Task: estimate the HSE06 result for a neutral yttrium-on-lanthanum antisite (YLa) in intermetallic La2YPt2 (space group P4/mbm) (periodic cell with 30 atoms).
Answer: electronic DOS in a window of about ±0.4 eV centered on the Fermi energy 0.797 states/eV per atom

Task: estimate the GAM result for Ga substituting for Al (next to 6 Ni) in Pt2Ni2Cu2Al9 (space group P-3m1) (1 in 27).
Answer: electronic DOS in a window of about ±0.4 eV centered on the Fermi energy 0.238 states/eV per atom

Q: What does HSE06 give for a B-for-Zn substitution in orthorhombic MgO₄RhZn (space group Imma) (1-in-4 replacement)?
A: The electronic DOS in a window of about ±0.4 eV centered on the Fermi energy is 0.003 states/eV per atom, the net spin magnetization integrated over the cell is 3 μB and the largest single-site spin moment (m_max) is 0.602 μB.

Q: What does HSE06 give for the neutral lanthanum vacancy (VLa) in intermetallic La2RuZn3 (space group R-3m) (periodic cell with 24 atoms)?
A: The electronic DOS in a window of about ±0.4 eV centered on the Fermi energy is 0.469 states/eV per atom.